{"compound": "Re adatom on free-standing O-doped 1H-MoTe₂ monolayer (one upper-face Te replaced by O)", "system": "where it lands from above, in a periodic sheet of 63 atoms", "method": "HSE06+rVV10 on r²SCAN+rVV10 geometries", "highest filled level relative to the vacuum (on the atom's side) [eV]": -4.75, "lowest empty level relative to the vacuum (on the atom's side) [eV]": -4.14}
{"compound": "ZrSiO₄", "space_group": "I4₁/amd", "system": "yttrium incorporated on the zirconium sublattice paired with an oxygen monovacancy, charge 0, spin 1/2, about Cs symmetry, nucleus: Zr with 7 O at 2.08 to 2.25 Å, 3.14 Å from the atom with the most spin", "method": "DD-PBE0 on HSE06 geometries", "remark": "this charge is never the stable one", "quadrupole coupling eQVzz/h of ⁹¹Zr [MHz]": -46.2, "net spin on the atom (in its Voronoi cell) [electrons]": 0.047}
{"compound": "the reaction Nb(CH3)3Cl2* → Nb(CH3)3Cl* + Cl* on Si-terminated NbSi2(10-12) precovered with 6.5 CH3 per nm²", "system": "1.53 nm² cell", "method": "optB88-vdW//rev-vdW-DF2", "remark": "the same calculation in rev-vdW-DF2 missed its lab check on clean surfaces' barriers; the surface itself rearranges; the barrier may be far too high, as the path may not begin at the reactant's lowest pose; the layer rearranges into a higher form than its reference, and a lower one may exist; may include a further rebuilding of the surface; no saddle was found on the path", "energy of the proposed path's top above the adsorbed reactant [eV]": 2.02}
{"compound": "reaction BCl₂(NC₄H₈)(g) + e⁻ → BCl₂⁺(g) + NC₄H₈(g) + 2e⁻", "system": "ligand: pyrrolidino", "method": "PBE0-D3(BJ)//ωB97X-D3(BJ)", "remark": "not checked against measurements", "thermochemical threshold energy at 0 K [eV]": 12.66}
{"compound": "non-crystalline In-Zn oxide of metal composition In:Zn = 2:1", "system": "In atom (bonded to 5 O; 3.47 Å from the defect) at an O vacancy holding one H (charge +1; as H on metal; the missing O was bonded to 3 In; nearest metals In at 2.0 Å, In at 2.3 Å, In at 3.4 Å, In at 3.6 Å and In at 3.8 Å)", "method": "LAK on r²SCAN geometries", "remark": "such values missed their lab check, which had only other elements; a learned potential made the glass", "quadrupole coupling C_Q of ¹¹⁵In [MHz]": -203}
{"compound": "zinc and titanium co-doped zinc blende Al₀.₇₅Sc₀.₂₅N, 8.33 at.% Zn and 8.33 at.% Ti on the cation sublattice", "system": "stress-free, one quasi-random Al28Sc12Ti4Zn4N48 cell", "method": "HSE06 on r²SCAN+rVV10 geometries", "remark": "this method missed its lab check", "calculated band gap (counting any defect levels) [eV]": 2.92}
{"compound": "Ta diffusion along the coincidence interface between Rh (111) and the O-terminated (0001) face of α-quartz SiO₂", "system": "matched at 13:4 surface cells, rotated by 13.9°, SiO2 strained by -1.5% and -1.5%", "method": "RPBE", "remark": "the same calculation in r2SCAN missed its lab check; an idealized interface; metastable, as the host can rebuild around the defect", "segregation energy from its most stable site in bulk Rh (negative if bound) [eV]": -2.44}
{"compound": "bare Ta(110) substrate", "system": "ordered monolayer of the thiol C11H24S (R-SH → RS* + ½ H2, R = undecyl), 3.72 molecules per nm², 2 per cell", "method": "rev-vdW-DF2", "remark": "this kind of calculation missed its lab check; such tilts were far too large", "mean tilt of the tails from the surface normal [degrees]": 49}
{"compound": "SiH₃Br(ads) → SiH₂Br(ads) + H(ads) on tetragonal MoSi₂(110) (Mo/Si termination)", "method": "rev-vdW-DF2", "remark": "this method missed its lab check; it probably has a faster way to split; the saddle is mainly another motion than the bond's breaking; further bonds break past the saddle", "activation barrier from the adsorbed reactant [eV]": 0.51, "energy of the transition state relative to the gas-phase reactant [eV]": -1.28}
{"compound": "nitrogen-doped HfO₂, monoclinic P21/c polymorph, 3.12% anion-site substitution, 1.56% of O sites vacant as compensation", "system": "clamped to the polar phase's (111) plane at +2% biaxial strain, in its own lowest orientation, Hf32O61N2 cell", "method": "HSE06 on r²SCAN+rVV10 geometries", "remark": "not checked against measurements", "highest filled level relative to the polar Pca21 film's (aligned at the anions) [eV]": 0.03, "lowest empty level relative to the polar Pca21 film's (aligned at the anions) [eV]": 0.02}
{"compound": "a-SiO₂ with 4.1 surface OH sites per nm²", "system": "loss peak (mostly the O-H stretch of hydrogen-bonded OH bonded to Si) in the infrared difference spectrum (after less before, reacting groups only, field normal to the surface, 20 cm-1 line width) of the step O-H* + SiMe3(NC4H8) → O-SiMe2(NC4H8)* + CH4, 1.5 nm² cell", "method": "r²SCAN+rVV10", "remark": "such values missed their lab check in r2SCAN+rVV10; one small patch, and a learned potential made the glass; the product may have lower forms", "harmonic wavenumber [cm-1]": 3516}
{"compound": "Re single atom on pristine 1T-phase PtS₂ monolayer, free-standing", "method": "HSE06+rVV10 on r²SCAN+rVV10 geometries", "remark": "not checked against measurements; assumes that the spin changes freely; at its deepest site the atom has taken the place of one Pt, which it pushed off", "barrier to pass through the sheet from its deepest site [eV]": 1.50}
{"compound": "amorphous In-Ga-Zn oxide (In:Ga:Zn = 1:4:1)", "system": "O atom (neighbours Ga at 1.90 Å (which has 4 O), Zn at 1.99 Å (5 O), Ga at 2.00 Å (3 O); 2.53 Å from the defect) at an O vacancy (charge 0; the missing O was bonded to 3 Ga; nearest metals Ga at 2.2 Å, Ga at 2.3 Å, Ga at 2.3 Å, Zn at 2.8 Å and Ga at 3.1 Å)", "method": "HSE06 ΔSCF on r²SCAN geometries", "remark": "not checked against measurements; a learned potential made the glass; includes a lasting rearrangement of the glass", "core-level O 1s binding-energy shift (relative to its element's mean in the defect-free film) [eV]": -0.66}
{"compound": "Al_ads on free-standing monolayer puckered SnS", "method": "DFT-HSE06", "remark": "such sites, shapes and spins missed their lab check", "net spin moment (charge -1) [μB]": 0.0, "distance from the Al atom to its nearest neighbour, S (charge -1) [Å]": 2.32, "height of the Al atom above the sheet's outer atomic plane (charge -1) [Å]": 0.22, "Bader charge of the Al atom (charge -1) [e]": 1.27, "net spin moment (charge -2) [μB]": 1, "distance from the Al atom to its nearest neighbour, S (charge -2) [Å]": 2.35}
{"compound": "gas-phase ion-pair formation e⁻ + BMe2(dmae) → BMe2⁺ + dmae⁻ + e⁻", "system": "dmae: 2-dimethylaminoethoxo", "method": "B2GP-PLYP-D3(BJ)//ωB97X-D3(BJ)", "remark": "not checked against measurements", "thermochemical threshold energy at 0 K [eV]": 10.12}
{"compound": "TiSi2", "space_group": "Cmcm", "system": "Br trapped at a vacancy of Ti, Br next to 8 Si, including the vacancy's formation, Br taken from Br2 gas, removed Ti referred to the pure element", "method": "PBEsol on rescaled r²SCAN geometries", "remark": "not checked against measurements", "solution energy (without zero-point energy) [eV]": 6.57, "solution energy (with zero-point energy from r2SCAN) [eV]": 6.59}
{"compound": "O-deficient Sr-doped monoclinic Hf₀.₅Zr₀.₅O₂ (P21/c), 3.12% of cations replaced by Sr, 1.56% of O sites vacant to balance the dopant and 1.56% more vacant and uncompensated", "system": "stress-free, one quasi-random Zr16Hf15SrO62 cell", "method": "DFT-PBEsol", "remark": "not checked against measurements", "mean static permittivity (at fixed strain)": 19.7, "mean optical permittivity": 5.35, "lowest principal static permittivity (at fixed strain)": 16.1, "middle principal static permittivity (at fixed strain)": 20.7, "highest principal static permittivity (at fixed strain)": 22.4}
{"compound": "freestanding (001)-oriented Hf₀.₅Zr₀.₅O₂ thin film 6 cation layers thick, cut from the ferroelectric orthorhombic Pca2_1 phase", "system": "polar axis c, Hf and Zr in alternate planes, at -3% biaxial strain, with 1 × (OH⁻ added on the positive face and H⁺ added on the negative face) per 25 Å² cell", "method": "PBEsol on r²SCAN+rVV10 geometries", "remark": "not checked against measurements; rough, as the bare film leaves this phase", "energy change from the bare film (per pair of charges put on the faces, taking up H2O, negative if favorable) [eV]": -0.286}
{"compound": "fluorinated anatase TiO₂(101) slab with F densities of 5.2 nm⁻² (terminal) and 5.2 nm⁻² (bridging)", "system": "Cl atom (in Cl2MoO2; bonded to Mo; one of 2 alike) of reacted MoO2Cl2 (turned into Cl2FMoO2 (with F from the slab, on F and Ti)), coverage 0.86 per nm²", "method": "PBEsol ΔSCF on r²SCAN+rVV10 geometries", "remark": "not checked against measurements; other products may be lower", "core-level Cl 2p3/2 binding-energy shift (relative to Cl bonded to Mo in gaseous MoO2Cl2) [eV]": -1.19}
{"compound": "gas-phase ligand-exchange reaction MoF₆ + In(CH₃)₃ → Mo(CH₃)F₅ + In(CH₃)₂F", "method": "ωB97X-D3(BJ)", "reaction entropy at 298 K and 1 bar [J/(mol K)]": 4.1, "zero-point contribution to the reaction enthalpy [kJ/mol]": 6.2}
{"compound": "Al₃Sc", "space_group": "Pm-3m", "system": "vacancy-mediated migration of zirconium, starting from Zr on Al's site and a vacancy of Al, whose lowest pair has Zr moved to Sc's site", "method": "PBEsol on r²SCAN geometries", "remark": "not checked against measurements; an upper bound; activation energies built on it missed their lab check", "migration barrier (in all three dimensions) [eV]": 1.53, "top of the highest hop in which the guest moves (above the lowest guest-vacancy pair) [eV]": 0.83}
{"compound": "a-Si₃N₄ with 4.3 NH₂/nm² and 4.3 NH/nm²", "system": "etch step (*N)2Si(OH)2 + H2O(g) + H2O(g) → (*N)Si(OH)3 + *NH + H2O(g) (H2O breaking the Si-N back bond, with a second H2O as the proton's relay; once the site has reacted with 1 H2O), at the Si that starts bonded to O at 1.65, O at 1.66, N at 1.74 and N at 1.74 Å, whose 1.74 Å bond breaks, 1.16 nm² cell", "method": "r²SCAN+rVV10", "remark": "not checked against measurements; a better way to the gas may need less; its edge-sharing tetrahedra may be unusually reactive; one patch of a glass that a learned potential made; one site of one small amorphous model; the surface is metastable, as it has a lower form", "desorption energy of the gaseous product [eV]": 0.39}
{"compound": "AgBiP₂Se₆ monolayer with the CuInP₂S₆ prototype structure", "system": "in a form with no polar shift, on its own relaxed lattice", "method": "DFT-PBEsol", "remark": "not checked against measurements", "energy relative to the polar form [meV per 10-atom cell]": 38.17}
{"compound": "alpha-Al₂O₃", "space_group": "R-3c", "system": "magnesium incorporated on the aluminum sublattice paired with an oxygen monovacancy, net spin 0 μB at charge +1 and 1 μB at charge 0", "method": "DD-r²SCAN", "remark": "such values missed their lab check", "vertical emission energy if radiative (electron capture at charge +1) [eV]": 3.53, "vertical photoionization energy (electron release from charge 0) [eV]": 6.83, "vertical emission energy if radiative (hole capture at charge 0) [eV]": 3.32, "vertical photoionization energy (hole release from charge +1) [eV]": 6.62}
{"compound": "an extra N atom in amorphous Ta50Si20N30", "system": "in one cell, at the most stable site, with nearby atoms Si 1.72, Ta 2.03, Ta 2.15, Ta 2.16 Å away", "method": "DFT-r2SCAN", "remark": "a learned potential made the glass", "Bader charge of N [e]": -1.90, "rough partial volume of N [Å³]": 8.5, "largest displacement of a host atom (one of Si) [Å]": 0.55}
{"compound": "β-Ga2O3", "space_group": "C2/m", "system": "N on O's site next to Zn on Ga's site, charge +2, spin 1, on the Ga site with 4 O at a mean 1.84 Å and the O site with 3 Ga at a mean 1.91 Å, about C1 symmetry, nucleus: Ga with 5 O at 1.89 to 2.05 Å, 3.05 Å from the atom with the most spin", "method": "r²SCAN on HSE06 geometries", "remark": "the ground state is unsure; the isotropic part lacks core polarization; in a test radical the isotropic part was over 25% off the all-electron value", "isotropic ⁶⁹Ga hyperfine coupling a [MHz]": 9.84, "axial ⁶⁹Ga hyperfine coupling b (A∥ = a + 2b) [MHz]": 1.94}
{"compound": "Lu₇Pd₂Te₂", "space_group": "Imm2", "system": "r2SCAN structure, axes a < c < b", "method": "DFT-r2SCAN", "ballistic conductance per area (across the (111) plane) [×10¹⁵ S/m²]": 0.415}
{"compound": "ScF₃(100), fivefold site", "system": "reaction Sc(OH)* + F* + H2O(g) → Sc(OH)2* + HF(g) at a top Sc atom (originally bonded to 5 F), 1.62 nm² cell", "method": "HSE06-D3(BJ)//r²SCAN+rVV10", "remark": "not checked against measurements; includes a rearrangement of the surface", "reaction energy of the ligand's uptake [eV]": 0.48}
{"compound": "reactant complex of the gas-phase ligand exchange Ti(N(CH3)2)2Cl2 + BH3 → TiH(N(CH3)2)Cl2 + BH2N(CH3)2", "system": "singlet", "method": "PW6B95-D3(BJ)//ωB97X-D3(BJ)", "remark": "not checked against measurements", "enthalpy at 298 K relative to the separated reactants [kJ/mol]": -67.9}
{"compound": "ZnInGaO₄", "space_group": "R3m", "system": "barium incorporated on the indium sublattice, ordered model, charge -1, no free-carrier scattering, 1e20 defects/cm³, averaged over directions", "method": "PBEsol (partly with r²SCAN force constants) + T-matrix and Boltzmann transport", "remark": "the same calculation in r2SCAN missed its lab check on dopants that give free carriers; the defect's scattering is probably a little low; the real, disordered material conducts heat much less well; probably a little high, from the phonon mesh", "reduction of the lattice thermal conductivity at 300 K [%]": 20, "added thermal resistivity at 300 K [m K/kW]": 11}
{"compound": "SiH₃N(CH₃)₂/Si-terminated TaSi₂(10-12) with an Cl precoverage of 7.9 nm⁻²", "system": "1.53 nm² cell", "method": "rev-vdW-DF2", "remark": "this method missed its lab check on clean surfaces; the surface itself rearranges; the layer rearranges into a higher form than its reference, and a lower one may exist; an adsorbed state may be short-lived; it may split as it lands; the layer has a lower arrangement that the search missed; may include a further rebuilding of the surface", "adsorption energy (negative if bound) [eV]": -0.66, "change in adsorption energy from the clean surface (positive if weaker) [eV]": 0.99}
{"compound": "Si-I", "system": "substitutional sulfur paired with substitutional sulfur, net spin 0 μB at charge +2 and 1 μB at charge +1", "method": "DD-r²SCAN", "mass-weighted displacement ΔQ between the charge states (+2/+1) [amu^½ Å]": 0.57, "largest displacement of an atom between the charge states (+2/+1) [Å]": 0.03}